Calculated properties

1. rhombohedral AlScN2 (R-3m, #166): HSEsol calculated band gap 1.88 eV
2. monoclinic ZnMg2Cl6 (C2/m, #12), +2% isotropic strain within the (001) plane: PBE+D3(BJ) calculated band gap 4.48 eV
3. orthorhombic SrZrO3 (strontium zirconium trioxide) (Cmcm, #63): DFT-HSE06 calculated band gap 5.14 eV
4. monoclinic MgSnGe2N4 (Cm, #8): DFT-PBE calculated band gap 0.78 eV
5. CuIn2Al3O8 (Cm), +1.6% biaxial strain in the (001) plane, other dimensions held: DFT-PBE calculated band gap 0.00 eV
6. vaterite calcium carbonate (Ama2 model), +1% isotropic strain within the (001) plane: PBE+D3(BJ) calculated band gap 4.66 eV
7. rhombohedral Y2O3 (yttrium sesquioxide) (R-3c, #167): PBE0@PBE calculated band gap 6.92 eV; vs observed: Y2O3 (Ia-3): band gap 5.6 eV (approximate value)
8. orthorhombic AuNi4Co2Fe (Pmm2, #25), -2% isotropic strain within the (100) plane: DFT-PBEsol calculated band gap 0.00 eV
9. rhombohedral HgSnAsBi (R3m, #160), 4 GPa: DFT-PBE calculated band gap 0.00 eV
10. orthorhombic SiSe2 (Ibam), -0.75% biaxial strain in the (001) plane: r2SCAN+rVV10 calculated band gap 1.95 eV; vs observed: unstrained SiSe2 (phase not stated): band gap 2.4 eV
11. Pb2HfZrO6 (P4mm), +0.8% biaxial strain in the (110) plane: DFT-r2SCAN calculated band gap 2.62 eV
12. cubic SnLi2 (Fm-3m, #225): DFT-PBEsol calculated band gap 0.00 eV